Sr4AgInTe2O12 [P-1] by HSE06 => calculated energy gap 1.99 eV
Ag3F2 [C2/m] by HSE06 => calculated energy gap 2.40 eV
BaTm2Se4 [Pnma] by HSE06 (remark: 4f levels left out) => calculated energy gap 2.10 eV
Na2BeSiSe4 [I-42m] by r²SCAN => calculated energy gap 2.75 eV
RbCuThSeS2 [Cmcm] by HSE06 => calculated energy gap 2.83 eV
MnGe2O6 [Pbcn] by HSE06 => calculated energy gap 3.27 eV
La3SiPI2 [P2_1/m] by HSE06 => calculated energy gap 0.13 eV
Ac3SbTe3 [P2_13] by r2SCAN+rVV10 => calculated energy gap 1.14 eV
CdZnSn2N4 [Pmn21] by HSE06 => calculated energy gap 0.88 eV
CuVS3 [Pnma] by HSE06 with spin-orbit coupling => calculated energy gap 0.74 eV
Li3Zn4In2AlS10 [P1] by HSE06 => calculated energy gap 3.20 eV
rutile ZnF2 [P42/mnm] by r2SCAN+rVV10 => calculated energy gap 4.22 eV [lab value: band gap 7.0 eV]